DFT results

PET-MAD (a learned potential, grain ang: 18, relaxed ang: 12) gives the Cu Σ5(310) grain boundary an excess volume ΔV/A of 0.282 Å.